DFT results

Q: What does r²SCAN give for a Nᵢ center in LaCuGa₂ [Cmcm]?
A: The binding energy for single-N insertion is 1.04 eV, the ΔV on adding one N atom is 2.0 Å³ and the change in total magnetic moment of the cell on adding one N atom is 0.00 μB.

Q: What does r²SCAN give for a Nᵢ center in ordered Hf₀.₅Ti₂.₅C₂ [C2/m]?
A: The binding energy for single-N insertion is 4.59 eV, the ΔV on adding one N atom is -1.3 Å³ and the change in total magnetic moment of the cell on adding one N atom is 0.00 μB.

Task: estimate the r²SCAN result for a Nᵢ center in orthorhombic palladium monogermanide.
Answer: binding energy for single-N insertion -2.33 eV, ΔV on adding one N atom 11.0 Å³ and change in total magnetic moment of the cell on adding one N atom 0.00 μB

Q: What does r2SCAN+rVV10 give for a Nᵢ center in MgZn₂Te₃ [Cc]?
A: The binding energy for single-N insertion is -2.75 eV, the ΔV on adding one N atom is 8.1 Å³ and the change in total magnetic moment of the cell on adding one N atom is 1 μB.